First-principles data

r2SCAN+rVV10 predicts that CsDyS2 [R-3m, #166] has a cell volume per atom of 28.5 Å^3/atom. r2SCAN+rVV10 gives NaBi3S4 [Pm-3m, #221] a cell volume per atom of 24.2 Å^3/atom. r²SCAN gives Sc3B4O [Imm2] a cell volume per atom of 11.5 Å^3/atom. r²SCAN predicts that YHfN2 [Fd-3m, #227] has a cell volume per atom of 12.9 Å^3/atom. r2SCAN+U predicts that Cs4Ni3O5(O2) [C2/m, #12] has a cell volume per atom of 23.0 Å^3/atom. r²SCAN gives lithium metathiogermanate [P61, #169] a cell volume per atom of 20.3 Å^3/atom. HSE06 gives Zn2W3O8 [P63mc, #186] a cell volume per atom of 11.1 Å^3/atom. r2SCAN+rVV10 predicts that Cs4Pd [I4/mmm, #139] has a cell volume per atom of 81.4 Å^3/atom.